r2SCAN predicts that LiPdInF6 (P4_2nm, No. 102) has a Néel point of 1.4 K, a MFA critical temperature Tc of 18 K and a Curie–Weiss θ of -16 K.

r²SCAN+U gives Ruddlesden–Popper Sr2LaMn2O7 a small-sphere absorption in water over the 400–700 nm range of 8.5 μm²/μm³ and a small-sphere absorption in water over the 700–1350 nm range of 19 μm²/μm³.

r2SCAN predicts that Sc4In5Ga2 (P2/m, No. 10) has a 3d-projected electron count per Sc site in the occupied bands of 1.9, a centre of gravity of the occupied Sc 3d states with respect to the Fermi energy of -1.57 eV, a 5s-projected electron count per In site in the occupied bands of 1.1, a centre of gravity of the occupied In 5s states with respect to the Fermi energy of -5.75 eV, a 5p-projected electron count per In site in the occupied bands of 2.2 and a centre of gravity of the occupied In 5p states with respect to the Fermi energy of -2.84 eV.

r2SCAN predicts that Pd9CuAl2 (P4/mmm, No. 123) has a mean interband ε″ (800–2500 nm) of 47.

HSE06 gives Cs3Mg2PuBr9 (P-3m1, No. 164) a calculated band gap Eg of 0.89 eV.

r²SCAN+rVV10 gives ordered In0.25Al0.75Sb (P-43m, No. 215) an enthalpy of formation of -0.22 eV/atom.

r2SCAN predicts that BeAlH5 (P21) has a hole effective mass perpendicular to the bc plane of 0.81 mₑ, a hole effective mass along b of 1.4 mₑ and a c-axis hole effective mass of 14 mₑ.

r²SCAN+rVV10 gives ordered Sr3Sb0.5AsP0.5 (P2_1/c, No. 14) an electron effective mass in a direction tilted 13 degrees from the c axis of 0.19 mₑ, an electron mass parallel to the b-axis of 0.23 mₑ and an electron mass in a direction 13° away from the perpendicular to the b–c plane of 0.27 mₑ.